Simulation summary

OsOF3 [Cc] was studied in r2SCAN+rVV10, where its enthalpy of formation equals -1.8 eV/atom.